r2SCAN shifted to the HSE06 gap predicts that KAc(SeO3)2 [R-3, rhombohedral] has a n⊥c (λ = 589 nm) of 1.83 and a refractive index along the c axis at 589 nm of 1.68.

r2SCAN+rVV10 shifted to the HSE06 gap predicts that C6H16F2N4O2 [P1, triclinic] has an index of refraction at 31° to the b-axis for a wavelength of 589 nm of 1.53, a 589 nm index of refraction with vibration direction nearly normal to (001) of 1.60 and a refractive index at 589 nm for light polarized at 27° to a of 1.63.

r2SCAN+U shifted to the HSE06 gap predicts that the barium chromium oxide Ba3CrO5 [I4/mcm, tetragonal] has a n⊥c (λ = 589 nm) of 1.99 and a refractive index along the c axis at 589 nm of 2.03.

r2SCAN+rVV10 shifted to the HSE06 gap predicts that the potassium cerium tin selenide K2Ce2SnSe6 [C2/m, monoclinic] has a 589 nm index of refraction with vibration direction nearly normal to (001) of 2.53, an index of refraction for b-polarized light (589 nm) of 2.75 and a refractive index at 589 nm for light polarized at 4° to a of 2.80.

r2SCAN+rVV10 shifted to the HSE06 gap gives the potassium lanthanum zirconium sulfide K3La3ZrS8 [R-3m, rhombohedral] a n⊥c (λ = 589 nm) of 2.40 and a refractive index along the c axis at 589 nm of 2.18.

r2SCAN shifted to the HSE06 gap gives SrEuGe2N4 [I-4, tetragonal] a n⊥c (λ = 589 nm) of 2.39 and a refractive index along the c axis at 589 nm of 2.25.

r2SCAN+rVV10 shifted to the HSE06 gap predicts that C14H10CdN12S2 [P21/c] has a refractive index n for 589 nm light polarised at 6° to the c axis of 1.61, a refractive index at 589 nm for light polarized almost perpendicular to the bc plane of 2.01 and an index of refraction for b-polarized light (589 nm) of 2.06.

r2SCAN+U shifted to the HSE06 gap gives La2CoPtO6 [R-3] a n⊥c (λ = 589 nm) of 2.48 and a refractive index along the c axis at 589 nm of 2.40.

r2SCAN shifted to the HSE06 gap gives CuP3O9 [Cc, monoclinic] a refractive index at 589 nm for light polarized at 53° to a of 2.06, an index of refraction for b-polarized light (589 nm) of 2.13 and a refractive index n for 589 nm light polarised at 17° to the c axis of 2.42.

r2SCAN shifted to the HSE06 gap predicts that the potassium dysprosium yttrium oxide K3DyY2O6 [C2/m, monoclinic] has a refractive index along c* at a wavelength of 589 nm of 1.78, an index of refraction for b-polarized light (589 nm) of 1.85 and an index of refraction for a-polarized light (589 nm) of 1.85.

r2SCAN+U shifted to the HSE06 gap gives CePaMoO6 [P-31c] a n⊥c (λ = 589 nm) of 1.50 and a refractive index along the c axis at 589 nm of 1.12.

r2SCAN shifted to the HSE06 gap gives the indium protactinium tantalum oxide In2PaTaO8 [Cmmm, orthorhombic] an index of refraction for a-polarized light (589 nm) of 2.14, an index of refraction for b-polarized light (589 nm) of 1.98 and a refractive index along the c axis at 589 nm of 2.18.

r2SCAN shifted to the HSE06 gap predicts that the calcium tantalum oxide Ca2Ta2O7 [P21, monoclinic] has a refractive index n for 589 nm light polarised at 3° to the c axis of 2.03, a refractive index at 589 nm for light polarized almost perpendicular to the bc plane of 2.03 and an index of refraction for b-polarized light (589 nm) of 2.09.

r2SCAN+rVV10 shifted to the HSE06 gap predicts that 2H-TaS2 [P63/mmc] has a n⊥c (λ = 589 nm) of 2.91 and a refractive index along the c axis at 589 nm of 2.15.

r2SCAN+rVV10 shifted to the HSE06 gap predicts that C22H18Cl4O4 [C2/m] has an index of refraction for b-polarized light (589 nm) of 1.04, a refractive index n for 589 nm light polarised at 10° to the c axis of 1.97 and a refractive index at 589 nm for light polarized almost perpendicular to the bc plane of 3.92.

r2SCAN+U shifted to the HSE06 gap predicts that the nickel vanadium oxide NiV2O6 [C2/c, monoclinic] has a refractive index along the c axis at 589 nm of 2.14, a refractive index at 589 nm normal to the bc plane of 2.26 and an index of refraction for b-polarized light (589 nm) of 2.30.

r2SCAN shifted to the HSE06 gap gives the cesium barium plutonium oxide CsBaPuO4 [I4mm, tetragonal] a n⊥c (λ = 589 nm) of 1.98 and a refractive index along the c axis at 589 nm of 2.08.

r2SCAN+U shifted to the HSE06 gap gives MgFe2O(PO4)2 [Pnma, orthorhombic] an index of refraction for a-polarized light (589 nm) of 1.90, an index of refraction for b-polarized light (589 nm) of 1.90 and a refractive index along the c axis at 589 nm of 1.84.

r2SCAN+rVV10 shifted to the HSE06 gap gives ZrGeTe3 [Pnma] an index of refraction for a-polarized light (589 nm) of 4.39, an index of refraction for b-polarized light (589 nm) of 3.23 and a refractive index along the c axis at 589 nm of 4.29.

r2SCAN+U shifted to the HSE06 gap gives LiCaCoF6 [C2/c] a refractive index n for 589 nm light polarised at 40° to the c axis of 1.51, a refractive index at 589 nm for light polarized at 40° to a of 1.53 and an index of refraction for b-polarized light (589 nm) of 1.54.

r2SCAN+rVV10 shifted to the HSE06 gap gives Na3Ba3Sb2As [P-62m, hexagonal] a n⊥c (λ = 589 nm) of 3.73 and a refractive index along the c axis at 589 nm of 3.32.

r2SCAN+U shifted to the HSE06 gap gives the magnesium iron oxide MgFe2O4 [P4122, tetragonal] a n⊥c (λ = 589 nm) of 2.20 and a refractive index along the c axis at 589 nm of 2.19. In the lab, MgFe2O4 (spinel, Fd-3m) shows a refractive index of 2.38 (at 589 nm) and a refractive index of 2.35 (at 589 nm).

r2SCAN+rVV10 shifted to the HSE06 gap predicts that the potassium lithium scandium bromide KLiScBr5 [C2/c, monoclinic] has a 589 nm index of refraction with vibration direction nearly normal to (001) of 1.85, a refractive index at 589 nm for light polarized at 6° to a of 1.86 and an index of refraction for b-polarized light (589 nm) of 1.86.

r2SCAN+U shifted to the HSE06 gap gives the barium neodymium uranium oxide Ba2NdUO6 [C2/m, monoclinic] an index of refraction for b-polarized light (589 nm) of 2.01, a refractive index at 589 nm for light polarized almost perpendicular to the bc plane of 2.02 and a refractive index n for 589 nm light polarised at 4° to the c axis of 2.04.